yttrium indium gallium nitride Y<sub>2</sub>In<sub>2</sub>GaN<sub>5</sub> (R-3m), under biaxial strain of -2.25% in the (10-10) plane by r2SCAN+SOC => total energy per atom referenced to zero strain 12.97 meV per atom, mean in-plane stress σ<sub>∥</sub> (positive = tensile) -7.722 GPa
Zr<sub>4</sub>P<sub>3</sub>N (Pm-3m) by GGA-PBEsol => calculated band gap E<sub>g</sub> 0.00 eV
platinum silicide PtSi<sub>2</sub> (Cmce) by HSE => density of electronic states g(E) within roughly 0.4 eV on either side of the Fermi level 0.231 states/eV per atom
Ta-Pt compound TaPt (Pmma) by r²SCAN => ρ(300 K) 22.3 μΩ·cm
NiCu4 (C2/m) by HSE => calculated band gap E<sub>g</sub> 0.00 eV; vs experiment: Cu0.8Ni0.2 (alloy): band gap = 0 eV (metallic, no gap)
Ta-Cu-Ga compound TaCuGa<sub>2</sub> (P4/mmm) by HSE => lowest ω<sub>opt</sub>(Γ) (< 0 if imaginary) 120.3 cm^-1
Li2AlBSe4 (I-4) by r²SCAN => a-axis lattice constant 5.781 Å, length of lattice vector c 9.846 Å, density 3.710 g/cm3, mean nearest-neighbour distance 2.240 Å
AlBNAs (Amm2) by rev-vdW-DF2 (remark: doubtful) => directional harmonic mean hole mass ⟨1/m<sub>h</sub>*⟩⁻¹ 0.357 mₑ
Zr-Sc-Au compound ZrSc<sub>3</sub>Au<sub>4</sub> (I4mm) by MACE-MPA-0 (machine-learned potential) => volume per atom 20.2 A^3/atom
Li2ZrO3 (Cmmm) by r²SCAN => lowest ω<sub>opt</sub>(Γ) (< 0 if imaginary) 221.9 cm^-1
strontium barium oxide SrBaO<sub>4</sub> (C2/m) by r²SCAN => density 5.244 g/cm3, mean nearest-neighbour distance 1.867 Å, a-axis lattice constant 7.740 Å, cell parameter along the b axis 3.655 Å, length of lattice vector c 7.370 Å, angle β between the conventional lattice vectors a and c 118.6 degrees
gallium aluminum nitride Ga<sub>4</sub>AlN<sub>5</sub> (I-4) by PET-OMAD-S (machine-learned potential) => lowest ω<sub>opt</sub>(Γ) (< 0 if imaginary) 186.1 cm^-1
Ti<sub>2</sub>CGe (R3m) by HSE (remark: doubtful: it includes the strain energy of another functional's geometry) => ΔH<sub>f</sub> -0.90 eV per atom
Al5NP4 (I-4) by GGA-PBEsol => static k value 11.4
Zn<sub>3</sub>As<sub>2</sub>O<sub>8</sub> (P-1) by GGA-PBEsol => electron band mass 0.32 mₑ
W-Ir-Rh compound WIr<sub>2</sub>Rh (Cmcm) by HSE => volume per atom 14.1 A^3/atom
TaIr2In (I4/mmm) by BLYP => density of electronic states g(E) within roughly 0.2 eV on either side of the Fermi level 0.433 states/eV per atom, mean Fermi speed 3.048 10⁵ m/s
V3Zn6Al2Ga (C2/m), at 6 GPa by r2SCAN+D3(BJ) => density of electronic states g(E) within roughly 0.4 eV on either side of the Fermi level 0.308 states/eV per atom
Cs2SnCl4Br2 (I4/mmm) by SCAN0 => calculated band gap E<sub>g</sub> 4.43 eV
yttrium ruthenium phosphide YRu<sub>2</sub>P<sub>2</sub> (I4/mmm) by GGA-PBEsol => volume per atom 15.2 A^3/atom
Co-Ni-Zn compound CoNi<sub>2</sub>Zn<sub>3</sub> (P4/mmm) by HSE (remark: without LO-TO splitting) => highest phonon wavenumber at q = 0 (without LO–TO splitting) 256 cm^-1
NaCuGaBO<sub>4</sub> (I-4) by r²SCAN => lowest ω<sub>opt</sub>(Γ) (< 0 if imaginary) 70.15 cm^-1
magnesium cadmium selenide MgCd<sub>2</sub>Se<sub>3</sub> (Cmc2<sub>1</sub>), under biaxial strain of -2% in the (001) plane by GGA-PBEsol => lowest ω<sub>opt</sub>(Γ) (< 0 if imaginary) 34.18 cm^-1
CSi<sub>2</sub> (I4<sub>1</sub>/amd) by HSE12s => calculated band gap E<sub>g</sub> 0.00 eV
tin germanide Sn<sub>3</sub>Ge<sub>5</sub> (Cm) by GFN1-xTB (tight binding) => lowest ω<sub>opt</sub>(Γ) (< 0 if imaginary) 32.96 cm^-1
MoS<sub>3</sub> (molybdenum(VI) sulfide) (Imma), under biaxial strain of +2% in the (001) plane by GGA-PBEsol => density of electronic states g(E) within roughly 0.2 eV on either side of the Fermi level 0.638 states/eV per atom, total energy per atom referenced to zero strain 7.950 meV per atom, mean in-plane stress σ<sub>∥</sub> (positive = tensile) 3.505 GPa
Ru-Ga compound RuGa<sub>2</sub> (Fddd), under biaxial strain of +1.5% in the (001) plane by MACE-MPA-0 (machine-learned potential) => volume per atom 14.7 A^3/atom
zirconium palladium bismuth arsenide Zr<sub>3</sub>Pd<sub>4</sub>Bi<sub>3</sub>As (I222) by HSE => volume per atom 23.0 A^3/atom
Sc-Ag-Cu-Zn compound ScAgCuZn (F-43m) by DFT-LDA => volume per atom 15.1 A^3/atom
Na<sub>3</sub>ScP<sub>2</sub>O<sub>8</sub> (C2/m) by GGA-PBEsol => static k value 14.0
BaSr<sub>3</sub>Co<sub>2</sub>Pd<sub>2</sub>N<sub>2</sub> (Fmmm) by DFT-LDA => density of electronic states g(E) within roughly 0.4 eV on either side of the Fermi level 0.482 states/eV per atom
Zn2Sn2As3Sb (C2) by HSE => calculated band gap E<sub>g</sub> 0.45 eV